Calculated properties

* AcVOSe2 (space group C2/m): DFT-r2SCAN V–O nearest-neighbor distance 1.97 angstrom, Ac–O nearest-neighbor distance 2.50 angstrom, V–Se nearest-neighbor distance 2.59 angstrom
* SeI2Cl (space group P1, no. 1): r2SCAN+rVV10 Se–Cl nearest-neighbor distance 2.22 angstrom, smallest selenium–selenium separation d_min 2.43 angstrom, Se–I nearest-neighbor distance 2.64 angstrom, I–Cl nearest-neighbor distance 2.68 angstrom, smallest iodine–iodine separation d_min 2.82 angstrom
* RhRuY4 (space group I41/amd, no. 141): DFT-r2SCAN Y–Ru nearest-neighbor distance 2.92 angstrom, Y–Rh nearest-neighbor distance 2.94 angstrom
* Ca2Mn2Zn15 (space group R-3m): DFT-r2SCAN smallest manganese–manganese separation d_min 2.54 angstrom, smallest zinc–zinc separation d_min 2.55 angstrom, Ca–Zn nearest-neighbor distance 3.17 angstrom
* FeN2Se2 (space group C2/m, no. 12): r2SCAN+rVV10 smallest nitrogen–nitrogen separation d_min 1.09 angstrom, Fe–Se nearest-neighbor distance 2.41 angstrom
* UZnCsSe3 (space group Cmcm, no. 63): r2SCAN+rVV10 Zn–Se nearest-neighbor distance 2.43 angstrom, U–Se nearest-neighbor distance 2.94 angstrom, Cs–Se nearest-neighbor distance 3.62 angstrom
* VNbBaO6 (space group P3, no. 143): DFT-r2SCAN V–O nearest-neighbor distance 1.75 angstrom, Nb–O nearest-neighbor distance 1.87 angstrom, Ba–O nearest-neighbor distance 2.68 angstrom
* CsTiPo2 (space group C2/c): r2SCAN+rVV10 Ti–Po nearest-neighbor distance 2.75 angstrom, Cs–Po nearest-neighbor distance 3.96 angstrom
* CuU2Sb4 (space group P-4m2, no. 115): DFT-r2SCAN Cu–Sb nearest-neighbor distance 2.58 angstrom, smallest antimony–antimony separation d_min 3.08 angstrom, U–Cu nearest-neighbor distance 3.14 angstrom
* PaMgLiS4 (space group Imma, no. 74): DFT-r2SCAN Li–S nearest-neighbor distance 2.50 angstrom, Pa–S nearest-neighbor distance 2.59 angstrom, Mg–S nearest-neighbor distance 2.60 angstrom
* AlCr4C2P (space group P-6m2, no. 187): DFT-r2SCAN Cr–C nearest-neighbor distance 1.99 angstrom, Cr–P nearest-neighbor distance 2.39 angstrom, Cr–Al nearest-neighbor distance 2.70 angstrom
* Tl2MnCl6 (space group Fm-3m): r2SCAN+U+rVV10 Mn–Cl nearest-neighbor distance 2.29 angstrom, Tl–Cl nearest-neighbor distance 3.41 angstrom
* ZnRh3Sr3 (space group Cmcm, no. 63): DFT-r2SCAN Rh–Zn nearest-neighbor distance 2.58 angstrom, smallest rhodium–rhodium separation d_min 2.62 angstrom, Sr–Rh nearest-neighbor distance 3.01 angstrom
* RhSrTeO6 (space group P-31c, no. 163): DFT-r2SCAN Te–O nearest-neighbor distance 1.94 angstrom, Rh–O nearest-neighbor distance 1.99 angstrom, Sr–O nearest-neighbor distance 2.53 angstrom
* Sr3ZnAl4 (space group Pmmn): DFT-r2SCAN Zn–Al nearest-neighbor distance 2.62 angstrom, Sr–Zn nearest-neighbor distance 3.09 angstrom
* Mn2ZnMgO6 (space group R3, no. 146): r2SCAN+U Mn–O nearest-neighbor distance 1.89 angstrom, Zn–O nearest-neighbor distance 1.98 angstrom, Mg–O nearest-neighbor distance 2.01 angstrom
* AgCrSe2 (space group P-3m1): DFT-r2SCAN Cr–Se nearest-neighbor distance 2.57 angstrom, Ag–Se nearest-neighbor distance 2.87 angstrom
* Rb3Pr2NdO6 (space group C2/m): DFT-r2SCAN Nd–O nearest-neighbor distance 2.42 angstrom, Pr–O nearest-neighbor distance 2.45 angstrom, Rb–O nearest-neighbor distance 2.96 angstrom
* Ga5Mn2Nb (space group I4/mmm, no. 139): DFT-r2SCAN Mn–Ga nearest-neighbor distance 2.59 angstrom, Nb–Ga nearest-neighbor distance 2.73 angstrom
* RuCr2Se4 (space group P-1, no. 2): DFT-r2SCAN Cr–Se nearest-neighbor distance 2.42 angstrom, Ru–Se nearest-neighbor distance 2.47 angstrom
* RhMg2 (space group I4/mmm, no. 139): DFT-r2SCAN Mg–Rh nearest-neighbor distance 2.67 angstrom
* VGaMgO4 (space group P4122, no. 91): r2SCAN+U Ga–O nearest-neighbor distance 1.87 angstrom, V–O nearest-neighbor distance 1.99 angstrom, Mg–O nearest-neighbor distance 2.04 angstrom
* Hf4SrTe8 (space group C2/m, no. 12): r2SCAN+rVV10 Hf–Te nearest-neighbor distance 2.87 angstrom, Sr–Te nearest-neighbor distance 3.23 angstrom
* Mn2OF2 (space group P1, no. 1): r2SCAN+U Mn–O nearest-neighbor distance 2.02 angstrom, Mn–F nearest-neighbor distance 2.08 angstrom
* ScKFr2Br6 (space group Fm-3m, no. 225): r2SCAN+rVV10 Sc–Br nearest-neighbor distance 2.64 angstrom, K–Br nearest-neighbor distance 3.07 angstrom, Fr–Br nearest-neighbor distance 4.04 angstrom
* FrPO2N2H4 (space group P43212, no. 96): DFT-r2SCAN N–H nearest-neighbor distance 1.02 angstrom, P–O nearest-neighbor distance 1.50 angstrom, Fr–O nearest-neighbor distance 3.18 angstrom
* RhTaB3 (space group Cmcm, no. 63): DFT-r2SCAN smallest boron–boron separation d_min 1.80 angstrom, Rh–B nearest-neighbor distance 2.19 angstrom, Ta–B nearest-neighbor distance 2.43 angstrom
* Mg3Sr2 (space group Cmce, no. 64): DFT-r2SCAN smallest magnesium–magnesium separation d_min 3.05 angstrom, Sr–Mg nearest-neighbor distance 3.66 angstrom
* Y8AsP3Se4 (space group R-3m, no. 166): DFT-r2SCAN Y–P nearest-neighbor distance 2.78 angstrom, Y–As nearest-neighbor distance 2.83 angstrom, Y–Se nearest-neighbor distance 2.92 angstrom
* Al2Pt5Sc (space group I4/mmm, no. 139): DFT-r2SCAN Pt–Al nearest-neighbor distance 2.58 angstrom, Sc–Pt nearest-neighbor distance 2.85 angstrom
* C4H8CdO6 (space group P21/c, no. 14): r2SCAN+rVV10 H–O nearest-neighbor distance 0.97 angstrom, H–C nearest-neighbor distance 1.09 angstrom, C–O nearest-neighbor distance 1.25 angstrom, Cd–O nearest-neighbor distance 2.27 angstrom
* C13H20O2 (space group Cc, no. 9): r2SCAN+rVV10 H–O nearest-neighbor distance 0.98 angstrom, C–H nearest-neighbor distance 1.09 angstrom, smallest carbon–carbon separation d_min 1.34 angstrom, C–O nearest-neighbor distance 1.42 angstrom